Calculated properties

Crystal, Space group, System, Method, Remark, Surface formation energy [J m-2]
HfP3Y2(110), "I4/mmm, tetragonal", 13.6 Å film, SevenNet-l3i5 (machine-learned potential), -, 0.64
FeSi2(110), "Fm-3m, cubic", 5.7 Å film, WC, doubtful: it includes the strain energy of another functional's geometry, 1.72
CdF2, P42/mnm, "(110) surface, 7.2 Å film", HSE06, -, 0.39
Cl6InMgV(11-20), "P312, trigonal", 12.6 Å film, PET-OMat-S (machine-learned potential), -, 0.13